First-principles data

| formula | space group | functional | remark | formation energy [eV atom⁻¹] |
|---|---|---|---|---|
| La2YAlO6 | C2/m | DFT (PBEsol) | doubtful: it includes the strain energy of another functional's geometry | -3.5 |
| MgSiN₂ | P6̄m2, No. 187 | r²SCAN+rVV10 | - | 0.4 |
| ScInAl₂N₄ | Aem2, No. 39 | PET-OMat-S (machine-learned potential) | - | -1.1 |
| Sc7GaN8 | C2/m | DFT (r2SCAN) | doubtful: it includes the strain energy of another functional's geometry | -1.9 |
| La₂FeIn₆Sn₂ | P4/mmm, No. 123 | DFT (PBE) | - | -0.3 |
| BaNi₂As₂ | C2/m, No. 12 | RPBE | - | -0.7 |
| MgSiO₂I₂ | Pmm2, No. 25 | SevenNet-0 (machine-learned potential) | doubtful: it includes the strain energy of another functional's geometry | -1.5 |
| GePb₂C₃ | C2/m, No. 12 | optB86b-vdW | doubtful: it includes the strain energy of another functional's geometry | 1.0 |